First-principles data

As measured, TaB (Cmcm) has a work function of 2.9 eV. PBEsol predicts that the (001) facet of CrB-type TaB (7.9-Å-thick slab) has a work function Φ of 3.73 eV.
When TiSi2 (Fddd) is measured, the work function is 3.95 eV. PBEsol gives the (001) surface of C54 TiSi2 [Fddd] (10.6 Å film) a work function Φ of 3.78 eV.